First-principles data

With r²SCAN, we obtain for NdPS [Pnma] (T = 600 K) a phononic part of the thermal conductivity of 2.9 W m-1 K-1, an isotopically pure κph of 2.9 W m-1 K-1, a lattice thermal conductivity κL for 100 nm grains of 2.3 W m-1 K-1, a phonon thermal diffusivity Dph of 1.6 mm²/s, an isochoric volumetric heat capacity of 1.83 MJ/(m³ K) and a heat-capacity-weighted phonon–phonon linewidth in per cent of frequency of 2.3. With r2SCAN+rVV10, we obtain for BaSb₂F₁₂ [P1̄] (T = 300 K) a phonon frequency below which 50% of the heat is carried of 44 cm-1 and a phonon frequency below which 90% of the heat is carried of 266 cm-1.